With DFT-r2SCAN, we obtain for Pd5AlSi [P4/mmm] an atomic volume of 14.8 Å3/atom.

With r2SCAN+rVV10, we obtain for SnFrS3 [No. 2] an atomic volume of 31.1 Å3/atom.

With DFT-r2SCAN, we obtain for RhNiSc2 [No. 123] an atomic volume of 16.1 Å3/atom.

Calculations on Mg9YCa2 [No. 166] with DFT-r2SCAN yield an atomic volume of 26.5 Å3/atom.

With r2SCAN+rVV10, we obtain for CuRbCl4 [No. 14] an atomic volume of 26.6 Å3/atom.

With DFT-r2SCAN, we obtain for Bi4Pd3 [No. 12] an atomic volume of 23.7 Å3/atom.

Calculations on Na2SrNp2O7 [I4/mmm] with DFT-r2SCAN yield an atomic volume of 15.4 Å3/atom.

With DFT-r2SCAN, we obtain for URaO4 [No. 57] an atomic volume of 16.9 Å3/atom.

Calculations on C15H14BrN [No. 9] with r2SCAN+rVV10 yield an atomic volume of 10.0 Å3/atom.

Calculations on RuBaSi [No. 63] with r2SCAN+rVV10 yield an atomic volume of 29.0 Å3/atom.

Calculations on Sn5Ca3 [No. 63] with DFT-r2SCAN yield an atomic volume of 28.3 Å3/atom.

With DFT-r2SCAN, we obtain for LaY5In6 [Immm] an atomic volume of 27.2 Å3/atom.